- PdAg2Au2 (space group Pmmm), superlattice period 1 + 1: r²SCAN mean nearest-neighbour (NN) distance of silver for a coordination number of 12 2.878 Å
- AgAuCu4 (space group Amm2), 1 + 1 superlattice: r²SCAN mean nearest-neighbour (NN) distance of silver for a coordination number of 12 2.694 Å